Computed values

When a complex of oxygen on the arsenic site and an interstitial hydrogen atom in cubic gallium(III) arsenide (charge +2, atom: O with 1 H at 0.98 Å and 2 Ga at 2.05 to 2.06 Å, part of the defect) is calculated with DFT-r2SCAN, the Bader charge of O (ground state) is -1.21 e.
We ran PBEsol ΔSCF on r2SCAN geometries on a complex of nitrogen on the oxygen site and tin on the indium site in IGZO (P2/m) (Ga and Zn ordered in rows, charge 0, on the O site with 1 Ga at 1.94 Å and 3 In at 2.21 to 2.23 Å and the In site with 6 O at 2.17 to 2.23 Å, atom: Sn with 1 N at 2.09 Å and 5 O at 2.11 to 2.17 Å, part of the defect) (remark: such values missed their lab check, which had only other elements) and found that its core-level Sn 3d binding-energy shift (relative to Sn on Ga's site at charge +1) is -0.94 eV.
We ran RPBE on rescaled rev-vdW-DF2 geometries on I occupying a single Al vacancy 2.7 Å below the γ-TiAl(110) surface with Al termination (indexed on the four-atom unit cell) (remark: the same calculation in rev-vdW-DF2 missed its lab check on pure metals) and found that its substitution energy (I taken from gaseous HI minus ½ H2, Al returned to solid Al) is 2.98 eV and its segregation energy (from the like site 5.5 Å deep, negative if this site is favored) is 0.01 eV.
We ran r2SCAN+rVV10 on the reaction [C5HF6O2]* + RuO4 → [C5HF6O2]O2RuO2* at a full inhibitor layer of hexafluoroacetylacetone (enol) (bound by Hhfac + NH2* → C5HO2F6* + NH3; 1.7 per nm²), less one molecule per cell, on a-Si3N4 surface bearing 4.3 NH2 groups and 4.3 NH groups per nm² (surface cell area 1.16 nm²) (remark: not checked against measurements; its edge-sharing tetrahedra may be unusually reactive; one patch of a glass that a learned potential made; the slab has a lower form) and found that its transition-state energy (relative to the separated reactants) is -0.08 eV, its activation barrier (from the adsorbed state) is 0.71 eV and its reaction energy (from the separated reactants to the adsorbed products) is -1.50 eV.